DD-PBE0 on HSE06 geometries predicts that Zn_In in bixbyite indium sesquioxide in No. 206 (charge 0, spin 1/2, on the In site with 6 O at a mean 2.19 Å, about C2 symmetry, nucleus: In with 6 O at 2.17 to 2.22 Å, 4.69 Å from the atom with the most spin, mean of 2 alike) (remark: a lower, rearranged state exists; the isotropic part lacks core polarization) has a ¹¹⁵In isotropic hyperfine constant of -10.4 MHz and an axial hyperfine parameter b for indium-115 (with A∥ = a + 2b) of 0.24 MHz.